DFT results

PET-OMat-S (machine-learned potential) run on In5GaAl2As8 in Pm, neutral indium vacancy (V_In) (site 5 of 5), 32-atom cell, from the pure elements finished: formation energy = 2.92 eV
r2SCAN run on MnHfF6 in R-3 (remark: doubtful: the cell may not be fully relaxed) finished: lattice constant a = 5.794 Å, lattice constant c = 14.22 Å [measured: c = 14.11 Å (LiSbF6 type, low-temperature form, at or below 185 K)]
HSE06 run on Cd8S2Se5Te in Cm, neutral selenium vacancy (V_Se) (site 5 of 5), 32-atom cell finished: theoretical widest gap near the Fermi level = 1.506 eV, theoretical gap between filled and empty levels = 1.506 eV
HISS run on TiCoAl in I4mm, zirconium dopant on a titanium site (Zr_Ti), 1 in 9 finished: density of states within about 0.4 eV of the Fermi level = 0.548 states/eV per atom
LDA run on MgLa2O4 in Cmce, (110) surface, 10.0 Å film finished: theoretical band gap = 3.11 eV
rev-vdW-DF2 run on Ga4P3Sb in I-42m, (100) surface, 14.0 Å film finished: theoretical smallest direct gap = 0.412 eV
LDA run on benitoite-type BaSi4O9 (remark: doubtful: it includes the strain energy of another functional's geometry) finished: formation energy = -3.25 eV per atom
PBEsol run on MnFe3Co3 in R3m finished: formation energy = 0.04 eV per atom